DFT results

| compound | system | functional | remark | quadrupole coupling C_Q of ¹¹⁵In [MHz] | field-gradient asymmetry η |
|---|---|---|---|---|---|
| amorphous InGaZnO4 | In atom (bonded to 6 O; 2.94 Å from the defect) at interstitial H (charge +1; as a hydroxyl; nearest metals Ga at 2.3 Å, In at 2.6 Å, Ga at 2.6 Å, Zn at 2.7 Å and Ga at 2.9 Å) | r²SCAN | such values missed their lab check, which had only other elements; a learned potential made the glass | -150 | 0.75 |